According to HSE06, wurtzite Al0.67Sc0.33N with B on 12.5% of the cation sites (stress-free, one quasi-random Al26Sc16B6N48 cell) has a piezoelectrically stiffened longitudinal sound velocity along the c axis of 8.06 km s⁻¹.
At the PBEsol level, wurtzite AlN alloyed with Ga at 33.3% of the cation sites (stress-free, one quasi-random Al32Ga16N48 cell) shows a piezoelectrically stiffened longitudinal sound velocity along the c axis of 9.56 km s⁻¹.
At the LDA level, wurtzite AlN alloyed with Dy at 25% of the cation sites (stress-free, one quasi-random Al36Dy12N48 cell) shows a piezoelectrically stiffened longitudinal sound velocity along the c axis of 7.44 km s⁻¹.
According to LDA, wurtzite AlN with Yb on 8.33% of the cation sites (stress-free, one quasi-random Al44Yb4N48 cell) has a piezoelectrically stiffened longitudinal sound velocity along the c axis of 9.23 km s⁻¹.
According to LDA, wurtzite-type GaN substituted with magnesium on 6.25% of the cation sites and compensating nitrogen vacancies on 2.08% of the nitrogen sites (stress-free, one quasi-random Ga45Mg3N47 cell) (remark: not checked against measurements) has a piezoelectrically stiffened longitudinal sound velocity along the c axis of 7.96 km s⁻¹.
At the r2SCAN+rVV10 level, wurtzite GaN alloyed with Zn and Zr at 4.17% and 4.17% of the cation sites, respectively (stress-free, one quasi-random Ga44Zn2Zr2N48 cell) (remark: not checked against measurements) shows a piezoelectrically stiffened longitudinal sound velocity along the c axis of 7.88 km s⁻¹.
At the PBEsol level, wurtzite Al0.67Sc0.33N with Ga on 16.7% of the cation sites ((0001) film at +3% biaxial strain, one quasi-random Al24Sc16Ga8N48 cell) (remark: not checked against measurements) shows a piezoelectrically stiffened longitudinal sound velocity along the c axis of 7.64 km s⁻¹.
According to r2SCAN+rVV10, wurtzite AlN alloyed with Ca and Hf at 12.5% and 12.5% of the cation sites, respectively (stress-free, one quasi-random Al36Ca6Hf6N48 cell) has a piezoelectrically stiffened longitudinal sound velocity along the c axis of 7.99 km s⁻¹.
According to LDA, wurtzite AlN with In on 16.7% of the cation sites and Y on 16.7% of the cation sites (stress-free, one quasi-random Al32In8Y8N48 cell) has a piezoelectrically stiffened longitudinal sound velocity along the c axis of 8.07 km s⁻¹.
At the r2SCAN+rVV10 level, wurtzite Al0.75Sc0.25N with La on 8.33% of the cation sites ((0001) film at +1% biaxial strain, one quasi-random Al32Sc12La4N48 cell) (remark: not checked against measurements) shows a piezoelectrically stiffened longitudinal sound velocity along the c axis of 8.37 km s⁻¹.
At the HSE06 level, wurtzite-type GaN substituted with magnesium on 18.8% of the cation sites and compensating nitrogen vacancies on 6.25% of the nitrogen sites (stress-free, one quasi-random Ga39Mg9N45 cell) (remark: not checked against measurements) shows a piezoelectrically stiffened longitudinal sound velocity along the c axis of 7.68 km s⁻¹.
At the HSE06 level, wurtzite AlN alloyed with Zn and Si at 12.5% and 12.5% of the cation sites, respectively (stress-free, one quasi-random Al36Zn6Si6N48 cell) shows a piezoelectrically stiffened longitudinal sound velocity along the c axis of 10.41 km s⁻¹.
At the r2SCAN level, wurtzite Al0.67Sc0.33N alloyed with Y at 8.33% of the cation sites ((0001) film at -1% biaxial strain, one quasi-random Al28Sc16Y4N48 cell) (remark: not checked against measurements) shows a piezoelectrically stiffened longitudinal sound velocity along the c axis of 8.47 km s⁻¹.
At the r2SCAN level, wurtzite GaN with Yb on 8.33% of the cation sites (stress-free, one quasi-random Ga44Yb4N48 cell) (remark: not checked against measurements) shows a piezoelectrically stiffened longitudinal sound velocity along the c axis of 7.29 km s⁻¹.
According to LDA, wurtzite GaN alloyed with Zn and Ti at 16.7% and 16.7% of the cation sites, respectively ((0001) film at -2% biaxial strain, one quasi-random Ga32Zn8Ti8N48 cell) (remark: not checked against measurements) has a piezoelectrically stiffened longitudinal sound velocity along the c axis of 7.90 km s⁻¹.
At the r2SCAN+rVV10 level, wurtzite AlN alloyed with Zn and Zr at 16.7% and 16.7% of the cation sites, respectively ((0001) film at -2% biaxial strain, one quasi-random Al32Zn8Zr8N48 cell) (remark: not checked against measurements) shows a piezoelectrically stiffened longitudinal sound velocity along the c axis of 8.81 km s⁻¹.
According to PBEsol, wurtzite AlN alloyed with Ca and Ti at 16.7% and 16.7% of the cation sites, respectively (stress-free, one quasi-random Al32Ca8Ti8N48 cell) has a piezoelectrically stiffened longitudinal sound velocity along the c axis of 8.57 km s⁻¹.
At the PBEsol level, wurtzite AlN alloyed with Gd at 33.3% of the cation sites ((0001) film at 0% biaxial strain, one quasi-random Al32Gd16N48 cell) (remark: not checked against measurements) shows a piezoelectrically stiffened longitudinal sound velocity along the c axis of 6.72 km s⁻¹.
According to LDA, wurtzite GaN alloyed with Zn and Hf at 8.33% and 8.33% of the cation sites, respectively ((0001) film at 0% biaxial strain, one quasi-random Ga40Zn4Hf4N48 cell) (remark: not checked against measurements) has a piezoelectrically stiffened longitudinal sound velocity along the c axis of 7.24 km s⁻¹.
According to r2SCAN+rVV10, wurtzite Al0.75Sc0.25N alloyed with In at 2.08% of the cation sites (stress-free, one quasi-random Al35Sc12InN48 cell) has a piezoelectrically stiffened longitudinal sound velocity along the c axis of 9.25 km s⁻¹.
At the LDA level, wurtzite GaN alloyed with Ca and Hf at 8.33% and 8.33% of the cation sites, respectively (stress-free, one quasi-random Ga40Ca4Hf4N48 cell) (remark: not checked against measurements) shows a piezoelectrically stiffened longitudinal sound velocity along the c axis of 7.01 km s⁻¹.
According to LDA, wurtzite AlN alloyed with Ca and Ta at 33.3% and 16.7% of the cation sites, respectively (stress-free, one quasi-random Al24Ca16Ta8N48 cell) has a piezoelectrically stiffened longitudinal sound velocity along the c axis of 5.73 km s⁻¹.
According to r2SCAN+rVV10, wurtzite AlN alloyed with Sc at 33.3% of cation sites, where Sc-containing and Sc-free basal cation planes alternate (stress-free, Al32Sc16N48 cell) has a piezoelectrically stiffened longitudinal sound velocity along the c axis of 9.07 km s⁻¹.
At the LDA level, wurtzite Al0.67Sc0.33N with substitutional Ca (4.17% of cations) and substitutional O (4.17% of anions) (stress-free, one quasi-random Al30Sc16Ca2N46O2 cell) shows a piezoelectrically stiffened longitudinal sound velocity along the c axis of 8.34 km s⁻¹.